According to r²SCAN, a NaCa₁₂Sn₄SbTe₁₈(310) slab in Cm has a surface energy γ of 0.36 J m⁻².
At the r²SCAN+rVV10 level, KGaO2 in I-42d shows a crystallographic density D_x of 3.95 g/cc, an energy relative to competing phases of -123 meV/atom and a cohesive energy of 4.50 eV per atom. Experimentally, KGaO2 (Pbca) has a density of 3.78 g/cm³.